Calculated properties

We ran r2SCAN on SnGa4Sb2Se (I-4) and found that its shear modulus is 31 GPa and its Young's modulus E is 77 GPa.
When InBa3N (Amm2) is calculated with r2SCAN, the shear modulus is 9 GPa and the Young's modulus E is 24 GPa.
We ran r2SCAN+U on BaGeTeO6 (P312) and found that its shear modulus is 50 GPa and its Young's modulus E is 129 GPa.
When double perovskite SnMgLa2O6 is calculated with r2SCAN, the shear modulus is 78 GPa and the Young's modulus E is 198 GPa.
When ZrCu2Te3 (C2/m) is calculated with PBEsol, the shear modulus is 25 GPa and the Young's modulus E is 64 GPa.
We ran r2SCAN on Na2AuSn3 (P63/mmc) and found that its shear modulus is 20 GPa and its Young's modulus E is 52 GPa.
We ran r2SCAN on AuSi (Pnma) and found that its shear modulus is 15 GPa and its Young's modulus E is 43 GPa.
We ran r2SCAN+rVV10 on HfTe3 (P21/m) and found that its shear modulus is 19 GPa and its Young's modulus E is 49 GPa.
We ran r2SCAN on Ba2MoO4 (I4/mmm) and found that its shear modulus is 59 GPa and its Young's modulus E is 154 GPa.
We ran r2SCAN+rVV10 on BiIn2Se (P21/c) and found that its shear modulus is 7 GPa and its Young's modulus E is 20 GPa.
We ran r2SCAN on CsBr3 (Pnma) and found that its shear modulus is 3 GPa and its Young's modulus E is 8 GPa.
When Ti2WGe2 (P4/mbm) is calculated with r2SCAN, the shear modulus is 89 GPa and the Young's modulus E is 228 GPa.